With r²SCAN, we obtain for orthorhombic Al1 C4 Sc3 [Immm, #71] a ρph(300 K) along the best-conducting direction (r2SCAN, SOC-corrected where applicable) of 20.27 μΩ-cm. With HSE, we obtain for monoclinic Ca2 Ga1 N1 Sn1 [P2_1/m, #11] a calculated electronic band gap of 0.00 eV. With HSEsol, we obtain for orthorhombic ordered Mg0.8Zn0.2Se [Cmc2_1, #36] a calculated electronic band gap of 3.27 eV. With r²SCAN, we obtain for orthorhombic N2 Sc1 Ti2 [Immm, #71] a rigidity modulus of 133 GPa and a tensile modulus of 321 GPa. Calculations on Cu4MnTe4 [I-42m] with r²SCAN yield a magnetic moment of 0.41 μ_B/atom. Calculations on Cu2HgSnTe3S [Cm] with r²SCAN+rVV10 yield a magnetic moment of 0.00 μ_B/atom. With HSE06+D3, we obtain for trigonal Br1 Ge1 I1 [P3m1, #156] a cell volume per atom of 31.1 Å³ per atom. With r²SCAN, we obtain for BaMg2Ge2 [I4/mmm] a density of 4.45 g cm⁻³, a decomposition energy (negative if stable) of -13 meV atom⁻¹, a cohesive energy of 3.20 eV atom⁻¹ and a Fermi-level density of states of 0.18 per eV per atom. With r²SCAN+rVV10, we obtain for HgGa4Sb4Te [R3m] a magnetic moment of 0.00 μ_B/atom. Calculations on trigonal Ga1 In1 Te1 [P3m1, #156] with r²SCAN+rVV10, harmonic yield a DFT (r2SCAN) frequency of the lowest-lying period-doubling lattice mode (imaginary taken as negative) of 30 cm⁻¹, a highest zone-centre mode frequency from r²SCAN, neglecting LO–TO splitting of 137 cm⁻¹, a lowest zone-center optical phonon frequency from r2SCAN (imaginary modes shown as negative) of 70 cm⁻¹, a first moment of the normalized r2SCAN phonon density of states of 85 cm⁻¹, a DFT-r2SCAN zero point energy of 15.9 meV atom⁻¹ and an upper-to-lower edge frequency ratio of the lowest phonon band gap (r2SCAN, 1 if no gap) of 1. With HSE, we obtain for tetragonal Ag1 Cu2 Sb1 Te4 [I-42m, #121] a calculated Eg (direct) of 0.38 eV, a density of 6.04 g cm⁻³ and a decomposition energy (negative if stable) of -1 meV atom⁻¹. With r²SCAN+U, we obtain for orthorhombic Be1 O4 Rh2 [Pnma, #62] a rigidity modulus of 106 GPa and a tensile modulus of 277 GPa. Calculations on trigonal Mn1 S6 Ti2 [P-3m1, #164] with r²SCAN+U yield a density of 3.10 g cm⁻³ and a decomposition energy (negative if stable) of 58 meV atom⁻¹. Calculations on monoclinic GaAlO3 with HSE yield a largest eigenvalue of the κl tensor at room temperature (HSE06 + BTE) of 35.28 W/mK and an increase in lattice thermal conductivity on isotopic purification at room temperature (HSE06) of 1.47 %. Calculations on orthorhombic Mo1 Nb1 O4 [Cmmm, #65] with r²SCAN yield a cell volume per atom of 11.8 Å³ per atom. With r²SCAN, we obtain for a (111) slab of D03 TaW3 an E_surf of 3.81 J m⁻². Calculations on Pd4Zn9 [I-42m] with r²SCAN, for the best-conducting or the mean polarisation yield an Epl of the lowest plasmon mode (best-conducting or average polarization) of 13.01 eV. Calculations on a (310) slab of tetragonal Nb4 Ru1 Ta4 [I4/mmm, #139] with r²SCAN+rVV10 yield an E_surf of 3.12 J m⁻². With r²SCAN, we obtain for orthorhombic Au1 Nb2 Ta1 [Cmmm, #65] a signed spin polarisation of the current (majority +, minority −) of 0.00 %, a minimum plasma frequency over all directions of 4.56 eV, a plasma frequency maximized over polarization directions of 5.87 eV, a resistivity scaling figure of merit ρ0 × λ of 10.2 10⁻¹⁶ Ω m², a resistivity–mean free path product along the most favorable axis of 7.8 10⁻¹⁶ Ω m² and a resistivity scaling figure of merit ρ0 × λ (worst axis) of 15.1 10⁻¹⁶ Ω m². With r²SCAN, we obtain for a (110) slab of tetragonal In1 Pd2 Sm2 [P4/mbm, #127] an E_surf of 1.23 J m⁻². Calculations on tetragonal Fe1 La1 Si1 [P4/nmm, #129] with r²SCAN+rVV10 yield a magnetic moment of 0.00 μ_B/atom. With HSE06, with r²SCAN's spin-orbit correction, we obtain for chalcopyrite MgSiAs2 a calculated bandgap of the photodiode absorber of 1.77 eV. With HSE, we obtain for HgIn2O4 [Fd-3m] a calculated electronic band gap of 1.65 eV. Calculations on trigonal Na1 Te6 Zr3 [P-31m, #162] with r²SCAN yield a magnetic moment of 0.00 μ_B/atom.